First-principles data

Zr2RuAl3 (space group R-3m) was studied in r²SCAN, where its energy of formation equals -0.67 eV per atom.
CaHgAl2Br8 (space group R-3) was studied in r2SCAN+rVV10, where its quadrupole coupling size (Al) equals 6.91 MHz and its highest NQR line (Al) equals 2.07 MHz.